At the TASK level, zinc substituting for aluminum near the interface of amorphous Al₂O₃ on amorphous InGa₃Zn₂O₈ (at a depth of 0.2 Å in amorphous Al₂O₃ from interface 2, 4-fold coordinated by O) (remark: one site in one model; a metastable level in HSE06; the glass itself may hold the carrier; the same calculation in HSE06 missed its lab check) shows a Fermi level above the amorphous InGa₃Zn₂O₈ VBM at which charge states 0 and -1 have equal formation energy of 0.52 eV.
According to PBE0-D3(BJ)/SMD//B3LYP-D4, aqueous-phase Si–Si bond scission in the SiH₂(OH)-SiH₃ cluster model of Si through acid hydrolysis by H₃O⁺ (3 additional explicit waters, etchant concentration 1 mol/L, associative mechanism, alternative to the lowest-energy path located) (remark: this method missed its lab check; probably too high, as the hydronium must stay beside the bond) has a ΔG‡(25 °C, largest rise from reactants or any earlier minimum) of 154.0 kJ mol⁻¹.
According to r²SCAN+rVV10//rev-vdW-DF2, RuOF4 adsorbed on Ru(0001) precovered with 15.7 Zn per nm² (1.02 nm² cell) (remark: the same calculation in rev-vdW-DF2 missed its lab check on clean surfaces; an adsorbed state may be short-lived; it binds differently on the clean surface) has a change in adsorption energy relative to the clean surface (positive = weaker binding) of 1.68 eV.
At the HSE06 level, an O vacancy with added 2 F near the interface of amorphous Al2O3 on amorphous SiO2 (1.7 Å into the amorphous SiO2 from interface 1) (remark: one site in one model; includes a wider rearrangement of the stack; not checked against measurements) shows a passivation reaction energy referenced to F₂ molecules, with the Fermi level at mid-gap of amorphous Al₂O₃ (negative = exothermic) of -9.16 eV and a passivation reaction energy using 2 HF as the source and giving off H₂ (negative for exothermic), with E_F at mid-gap of amorphous Al₂O₃ of -3.35 eV.
At the r2SCAN level, selenium substituting for oxygen in wurtzite BeO [P6₃mc, #186] shows a N_unpaired (q = +6) of 0.0, a N_unpaired (q = +4) of 0.0, a N_unpaired (q = +3) of 1, a N_unpaired (q = +2) of 0.0, a N_unpaired (q = +1) of 1 and a N_unpaired (q = 0) of 0.0.
According to G0W0@ωB97X-D3(BJ)//ωB97X-D3(BJ), gaseous GaMe2(CH2SiMe3) (name: dimethyl(trimethylsilylmethyl)gallium) (remark: not checked against measurements) has an ionization energy of occupied level 2, counted from the highest, degenerate levels grouped of 9.7 eV, an ionization energy of occupied level 3, counted from the highest, degenerate levels grouped of 10.7 eV, an ionization energy of occupied level 4, counted from the highest, degenerate levels grouped of 11.2 eV, an ionization energy of occupied level 5, counted from the highest, degenerate levels grouped of 13.5 eV, an ionization energy of occupied level 6, counted from the highest, degenerate levels grouped of 13.8 eV and an ionization energy of occupied level 7, counted from the highest, degenerate levels grouped of 14.2 eV.
According to HSE06//r²SCAN+rVV10, Ta/MgO(100) (single adatom, bare surface) (remark: the same calculation in r2SCAN+rVV10 missed its lab check on barriers; functionals disagree on its spin) has an E_d (hopping, easiest direction) of 0.672 eV.
According to PBEsol, the Σ3 (110) twist grain boundary in bcc Mo (pulled along its normal at 0 K with the lateral lattice held, 39-site bicrystal 2.7 Å across at its narrowest with boundaries 15 Å apart, 450 eV cutoff, strain counted from the clean bicrystal's length, tension positive) has a normal stress at 0% elongation of 0.0 GPa, a normal stress at 3% elongation of 11.7 GPa, a normal stress at 6% elongation of 21.6 GPa, a normal stress at 9% elongation of 29.0 GPa, a normal stress at 12% elongation of 34.3 GPa and a normal stress at 15% elongation of 38.4 GPa.
At the harmonic transition-state theory on optB88-vdW//rev-vdW-DF2 level, the reaction Ir(C2H4)2(acac)* → Ir(C2H4)2* + acac* on Ir(211) precovered with 4.4 Al per nm² (1.82 nm² cell, acac: acetylacetonate) (remark: the same calculation in rev-vdW-DF2 missed its lab check on clean surfaces' barriers; an adsorbed state may be short-lived; the barrier may be far too high, as the path may not begin at the reactant's lowest pose; no saddle was found on the path; may be too fast, as any rise to the separated fragments isn't counted) shows a log10 of the forward rate coefficient in s⁻¹ at 200 °C of 11.0, a log10 of the forward rate coefficient in s⁻¹ at 300 °C of 11.8 and a log10 of the forward rate coefficient in s⁻¹ at 400 °C of 12.4.
At the r²SCAN+rVV10 on rev-vdW-DF2 geometries level, an ordered monolayer of the carboxylic acid C11H5F17O2 (R-COOH → RCOO* + H*, R = 1H,1H,2H,2H-perfluorodecyl, H* on a surface anion) on bare Ga₂O₃(010) in its β phase (molecules packed at 2.91 per nm², 2 to a cell) (remark: not checked against measurements; the uncoated surface has a lower, rebuilt form) shows a ΔE_rxn per molecule (vs uncoated surface + gas, negative if favourable) of -3.69 eV.
According to HISS, Si_Hf with added H near the a-HfO₂/a-InGaZnO₄ interface (a-HfO₂ side of interface 1, d = 2.6 Å) (remark: one site in one model; includes a wider rearrangement of the stack; not checked against measurements) has a passivation reaction energy referenced to H₂ molecules, with the Fermi level at mid-gap of amorphous InGaZnO₄ (negative = exothermic) of -2.03 eV.
At the LAK on r²SCAN geometries level, heavily doped AlSb (F-43m) with 3.12% substitution of Sb by C ([C] = 5.4×10²⁰ cm⁻³) (ordered doping with neutral centers, lattice parameters constrained to undoped r2SCAN+rVV10 values, excluding spin-orbit coupling) (remark: not checked against measurements) shows a Fermi level position below the VBM in a rigid-band model of the undoped host with the same number of holes of 0.180 eV and an electronic density of states at E_F from the undoped band structure, held rigid with the same number of valence band holes of 4.5e+21 per eV per cm³.
At the RPBE on r²SCAN geometries level, Ir on B's site in HfB2 [P6/mmm] (rich limits set by the pure elements or spontaneous vacancies, ignoring other compounds) (remark: not checked against measurements; may not be converged with the cell's size) shows a heat of solution of bulk iridium at the Hf-rich limit of 3.11 eV and a heat of solution of bulk iridium at the B-rich limit of 4.57 eV.
At the r²SCAN on r²SCAN+rVV10 geometries level, the adsorbed product of the step WF6 → WF5* + F* on bare Rh(111) surface (adsorbate coverage of 1.01 per nm²) (remark: the product may have lower forms) shows a work function after adsorption of 6.24 eV.
At the PBEsol level, the band of the rock of CH3 bonded to C (mixed with the twist of CH2 bonded to C and Zn; the higher in wavenumber of 2 such; one mode per cell) at the reacting site before the step O-H* + O-ZnEt* → (O)2Zn* + C2H6 (earlier: ZnEt2 binds at O-H and loses Et as C2H6) on OH-terminated amorphous InGaZnO₄ (6.9 OH nm⁻²) (A_cell = 1.2 nm²) (remark: not checked against measurements; one small patch, and a learned potential made the glass) shows a per-cell infrared absorption intensity for light polarized normal to the surface of 0.0 km/mol.
At the r²SCAN+rVV10 level, GaN, layered hexagonal, buckling suppressed by constraint, cation-site dopants Sr (4.17%) and Si (4.17%) (zero pressure, one Ga₄₄Sr₂Si₂N₄₈ SQS) (remark: not checked against measurements) shows an energy relative to the wurtzite phase of 489.6 meV per formula unit.
According to HSE06, technetium substituting for tin in tetragonal rutile SnO₂ (ground-state configuration in each charge state) (remark: the supercell may bias an open shell's anisotropy; not checked against measurements) has an E_f(strained) − E_f(unstrained) for q = +2 at E_F = E_VBM, hydrostatic ΔV/V_0 = -1.5% of -107 meV, an E_f(strained) − E_f(unstrained) for q = +2 at E_F = E_VBM, hydrostatic ΔV/V_0 = +1.5% of 99 meV, a formation energy at -2% (001) biaxial strain relative to the unstrained crystal, charge state +2, Fermi level at the valence band maximum of -243 meV, a formation energy at +2% (001) biaxial strain relative to the unstrained crystal, charge state +2, Fermi level at the valence band maximum of 159 meV, a change in defect formation energy at -1% strain under uniaxial stress along [100], charge state +2, Fermi level at the VBM of -27 meV and a change in defect formation energy at +1% strain under uniaxial stress along [100], charge state +2, Fermi level at the VBM of 17 meV.
According to rev-vdW-DF2//r²SCAN+rVV10, the etch step *PdCl + *Cl → PdCl2(g) (the Pd is an adatom, and takes Cl from the terrace) on Pd(111) with a terrace Cl coverage of 1.0 nm⁻² (A = 1.05 nm² per surface cell) (remark: not checked against measurements; a higher saddle may lie on the way; its electronic state is in doubt) has an activation energy of 0.08 eV and an activation energy of the reverse reaction, measured from the adsorbed products of 0.37 eV.
At the HSE06-D3(BJ)//r²SCAN+rVV10 level, the reaction O-Cu(dmap)* + H2O → O-Cu(OH)* + Hdmap (co-reactant's ligand exchange; following O-H* + Cu(dmap)2 → O-Cu(dmap)* + Hdmap; the grafted Cu is bonded to one O and one OH of the surface; dmap = 1-dimethylamino-2-propoxo) on α-cristobalite SiO2(101) with 4.9 single silanols per nm² (1.63 nm² cell) (remark: r2SCAN+rVV10 missed its lab check on barriers; the reference surface relaxed to a lower form) shows an E_a from the adsorbed state of 0.96 eV, an E_TS relative to separated reactants of 0.24 eV, a reverse reaction barrier relative to the adsorbed product state of 0.35 eV and an overall energy barrier including desorption (largest rise from any state to a later one) of 2.09 eV.
At the r2SCAN level, cleavage through a sheet of Si on Ge sites in the (100) plane of Ge [Fd3̄m, #227] (silicon sheet concentration 1.55/nm², equivalent to 1 in every 4 primitive planar cells, neutral supercell, split at an interlayer distance of 1.42 Å) (remark: not checked against measurements) shows a change in rigid work of separation per Si atom relative to the pure crystal of 0.52 eV, a maximum traction under rigid separation of 24.9 GPa and a relative change in cohesive strength (peak traction) vs. the pure crystal of 4.1 %.
According to HSE06, C interstitial near the nitrided SiO₂/4H-SiC interface on the polar (0001) and (000-1) faces (0.6 Å into the amorphous SiO2 from interface 2, the C face, (000-1), of 4H-SiC against nitrided SiO2, bonded to 1 C + 3 Si at charge +2, bonded to 1 C + 2 Si at charge -4) (remark: one site in one model; its depth differs with its charge) has a total spin magnetic moment (q = +1) of 1 Bohr magnetons, a distance from the C atom to its nearest bonded neighbour, C, charge state +1 of 1.369 Å, a partial charge of the carbon atom from intrinsic atomic orbitals, charge state +1 of -0.76 e and a largest local magnetic moment by Hirshfeld analysis, on C, charge state +1 of 0.57 Bohr magnetons.
According to r²SCAN-D4/SMD//B3LYP-D4, the aqueous cleavage of the Si-Si bond of SiF3-SiH2SiH3 (a cluster model of silicon) by HF2⁻ (3 further explicit waters, etchant at 1 mol/L, associative path) (remark: this method missed its lab check; the change with temperature is unreliable) has a per-bond log10 TST rate (rate in s⁻¹) for 1 M etchant at T = 80 °C of 5.9.
At the ωB97M-V/SMD//B3LYP-D4 level, the breaking of the Ga-N bond in a cluster model of GaN, GaCl₂(H₂O)-NHGa(OH)₂(H₂O), on reaction with HF₂⁻ in the aqueous phase (1 M etchant, 3 more waters treated explicitly, bond from the metal to the incoming group forms first) (remark: this method missed its lab check; includes the metal's uptake of water; the metal may hold too few waters; forms with a further bridge, which can be much lower, were left out) shows a relative Gibbs energy of the pre-reactive complex (25 °C, separated reactants as zero) of 0.6 kJ mol⁻¹, a G(TS1) − G(separated reactants) for Ga–F formation at 25 °C of 17.1 kJ mol⁻¹, a ΔG of the first intermediate (bond unbroken, new non-aqua ligand on the metal) vs. separated reactants at 25 °C of -9.9 kJ mol⁻¹, a relative free energy ΔG of transition state 2 (Ga–F bond making accompanied by 2 H transfers) at 25 °C with the separated reactants taken as zero of 4.5 kJ mol⁻¹, a G_rel of intermediate 2 after coordination of a new non-water ligand to the metal and before bond cleavage (25 °C, reference: separated reactants) of -20.4 kJ mol⁻¹ and a free energy at 25 °C of the third activated complex (cleavage of the Ga-N bond) with the separated reactants taken as zero of 31.0 kJ mol⁻¹.
According to rev-vdW-DF2, AlHI2 adsorbed on Al/Cu-terminated θ-CuAl2(101) (remark: this method missed its lab check) has an energy of adsorption (negative = exothermic) of -1.76 eV and an energy of formation from Al(s), HI(g) and H₂(g) of -3.18 eV.
At the r²SCAN+rVV10 level, (Zn, Si)-codoped Al₀.₆₇Sc₀.₃₃N in the rocksalt structure (4.17% and 4.17% of cation sites, respectively) (zero pressure, one Al₂₈Sc₁₆Si₂Zn₂N₄₈ SQS) shows a unit-cell volume per cation site of 18.76 Å^3.
According to HSEsol, a zinc–sodium defect pair (Zn_Cu–Na_Cu) in cuprite Cu₂O (ground-state configuration in each charge state) (remark: not checked against measurements) has a trace of the relaxation volume tensor for q = +1, E_F at the VBM of 10.2 Å^3, a V_rel (q = +1, E_F = CBM) of 13.9 Å^3, a biaxial strain coefficient of the defect formation energy ((001) plane, tensile positive), lowest value over all orientations, charge state +1, Fermi energy at the valence-band edge of -22 meV/%, a biaxial strain coefficient of the defect formation energy ((001) plane, tensile positive), highest value over all orientations, charge state +1, Fermi energy at the valence-band edge of -20 meV/%, a strain derivative of the defect formation energy for uniaxial stress along [110] (tensile strain positive), charge state +1, E_F at the VBM, minimum over defect orientations of -24 meV/% and a maximum strain derivative of the defect formation energy over orientations, uniaxial tension along [110], charge state +1, Fermi level at the VBM of 10 meV/%.
At the rev-vdW-DF2 level, the transition state of chlorine in-diffusion at the aluminum-terminated Al₃Ti(110) surface (Cl coverage 1.4 nm⁻², path between the lowest-energy surface site and the lowest-energy site at 2.15–5 Å depth) (remark: the saddle leads to a state with a displaced host atom) shows a maximal displacement magnitude among host atoms of 0.70 Å and an energy penalty for host lattice deformation of 3.04 eV.
According to r²SCAN+rVV10, Al_Ge in free-standing puckered monolayer GeSe (remark: a lower bound, as the guest's own compounds aren't counted; not checked against measurements) has a formation energy of the neutral defect, Ge-rich, relative to face-centred cubic Al of -0.59 eV and a formation energy of the neutral defect, Se-rich, relative to face-centred cubic Al of -0.76 eV.
According to HSE06, Al on Zr's site next to interstitial H in monoclinic ZrO2 [P21/c] (charge -1, spin 1/2, about C1 symmetry, nucleus: Zr with 7 O at 2.03 to 2.31 Å, 3.92 Å from the atom with the most spin) (remark: this charge is never the stable one) has a N↑ − N↓ in the atom's Voronoi cell of 0.028 electrons, a s-projected spin magnetization within the atom's PAW sphere of 0.002 electrons and a d-orbital spin population in the atom's PAW sphere of 0.023 electrons.
At the r²SCAN+rVV10 level, a 6-layer stack of BN in Ab Bc Ab Ca Bc Ca stacking (sites lettered from the bottom, anions in capitals) shows an a (fixed at the monolayer value) of 2.498 Å, a change in electrostatic potential from the bottom vacuum to the top vacuum of -134.2 mV and a vertical 2D polarization (up is positive) of -1.188 pC/m.
According to B3LYP-D4/C-PCM, the third transition state in the aqueous cleavage of the Si-H bond of SiH(GeH3)2-H (a cluster model of SiGe) by OH⁻ with N(CH3)4⁺ (3 further explicit waters, etchant at 1 mol/L, its parts already together, associative path; at this point: H transfer) has a Si–H distance to the leaving group of 3.452 Å and an imaginary frequency magnitude of 677 cm⁻¹.
At the ωB97M-V/C-PCM//B3LYP-D4 level, borosilicate glass B-O scission by HF₂⁻ (aqueous, cluster model B(OH)₂-OSi(OH)₃) (no additional explicit H2O molecules, 1 mol/L etchant, associative route) (remark: this method missed its lab check; with so few waters the separated reactants lie too high, so the etchant seems too reactive) shows a relative Gibbs energy of the pre-reactive complex (25 °C, separated reactants as zero) of -10.8 kJ mol⁻¹, a Gibbs free energy difference ΔG at 25 °C of transition state 1 (B-F formation accompanied by H transfer) with respect to the sum of the isolated reactants of 22.4 kJ mol⁻¹, a G_rel of the intermediate (adduct, 25 °C, separated reactants as reference) of -10.3 kJ mol⁻¹, a Gibbs free energy ΔG at 25 °C of the second transition state, in which the B–O bond breaks and H is transferred, referenced to infinitely separated reactants of 45.5 kJ mol⁻¹ and a relative Gibbs energy of the post-reaction complex (25 °C, separated reactants as zero) of -27.6 kJ mol⁻¹.